DFT results

According to GGA-PBEsol, La3 P1 S2 [#71] has a density of 5.616 g/cm³, a mean distance to the nearest neighbour of 2.924 Å, a lattice constant a of 4.153 Å, a lattice constant b of 5.861 Å, a lattice constant c of 12.44 Å and a mean distance from the La site to its 6 nearest neighbours of 2.933 Å.
According to r²SCAN, NbW2Au3 [P4/mmm] has a density of 17.54 g/cm³, a mean distance to the nearest neighbour of 2.765 Å, a lattice constant a of 2.765 Å, a lattice constant c of 13.02 Å and a mean distance from the Au site to its 12 nearest neighbours of 2.869 Å.
At the r²SCAN level, Au1 Mo1 Zn1 [#99] shows a density of 12.82 g/cm³, a mean distance to the nearest neighbour of 2.718 Å, a lattice constant a of 2.718 Å, a lattice constant c of 12.56 Å and a mean distance from the Au site to its 12 nearest neighbours of 2.832 Å.
At the r²SCAN level, Ca2 La1 Rh1 Sr1 [#123] shows a density of 3.671 g/cm³, a mean distance to the nearest neighbour of 3.056 Å, a lattice constant a of 5.824 Å, a lattice constant c of 5.463 Å and a mean distance from the Rh site to its 6 nearest neighbours of 2.852 Å.